First-principles data

formula & symmetry & system & functional & density of states within about 0.4 eV of the Fermi level [states/eV per atom] \\
\hline
Nb2VSi2 & P4/mbm & - & hybrid DFT (HSE06) & 0.446 \\
Ta2NbV3N6 & P-6 & neutral N vacancy, 36-atom cell & DFT (r2SCAN) & 0.324 \\